compound, symmetry, case, method, result
trigonal MoCu₂Au₂, P-3m1, keeping the MoPd₂Au₂ lattice, r2SCAN, lowest Γ-point phonon frequency excluding acoustic modes (imaginary reported as negative) 20.40 cm-1
CuAlSTe, I212121, -, r2SCAN, lowest Γ-point phonon frequency excluding acoustic modes (imaginary reported as negative) 59.14 cm-1
cubic Ba₄Te₃O, Pm-3m, -, PET-MAD-S 1.6+D3(BJ) (machine-learned potential), lowest Γ-point phonon frequency excluding acoustic modes (imaginary reported as negative) -147.3 cm-1
orthorhombic NbVO₅, Ama2, (001) plane strained biaxially by +3.6%, r2SCAN, lowest Γ-point phonon frequency excluding acoustic modes (imaginary reported as negative) 42.76 cm-1; direction-averaged optical dielectric constant 3.450; polarization-averaged long-wavelength refractive index 1.857